{"formula": "monoclinic HfO₂", "sg": "P2₁/c, monoclinic", "case": "lanthanum at the hafnium position complexed with zirconium at the hafnium position, charge +1, spin 1, about C1 symmetry, nucleus: Hf with 7 O at 2.00 to 2.30 Å, 3.98 Å from the atom with the most spin", "xc": "r²SCAN on HSE06 geometries", "remark": "the isotropic part lacks core polarization", "isotropic component of the ¹⁷⁷Hf hyperfine tensor [MHz]": -9.80, "¹⁷⁷Hf dipolar HFC A_dip (A∥ = A_iso + 2A_dip) [MHz]": 0.61}